r2SCAN+rVV10 predicts that a molybdenum vacancy close to the a-HfO2/ML-MoS2 interface (3.0 Å inside the 1L-MoS2 from interface 1, site with 6 bonds to S) (remark: one site in one model; a metastable level in HSE06; includes a wider rearrangement of the stack; the carrier is trapped on other atoms nearby; not converged with the cell's size; the same calculation in HSE06 missed its lab check) has a (0/-1) charge transition level above the VBM of monolayer MoS2 of 1.20 eV.